Q: What does HSE06 give for Sc$_2$ZrO (P6$_3$/mmc) (remark: doubtful: it includes the strain energy of another functional's geometry)?
A: The ΔH$_f$ is -1.52 eV atom⁻¹.

Task: estimate the PBEsol result for CsLaCdS$_3$ (Cmcm).
Answer: ΔH$_f$ -1.49 eV atom⁻¹

Task: estimate the HSE06 result for Sn$_3$Pb$_3$Se$_2$Te$_4$ (Pm).
Answer: average distance between Se and its 6 nearest neighbours 3.105 Å

Task: estimate the HSE06 result for Ba$_2$CuO$_3$ (Immm).
Answer: mean atomic volume 17.0 A^3/atom